Q: What does MACE-MPA-0 (machine-learned potential) give for C3O9PbSr2 (C2) (remark: doubtful: the cell and its end members may not have kept one structure)?
A: The enthalpy of mixing ΔH_mix from the R32 end members PbCO3 and SrCO3 is 0.279 meV atom⁻¹.

Task: estimate the DFT (r2SCAN) result for SrPb2C3O9 (C2) (remark: doubtful: the cell and its end members may not have kept one structure).
Answer: enthalpy of mixing ΔH_mix from the R32 end members PbCO3 and SrCO3 -5.071 meV atom⁻¹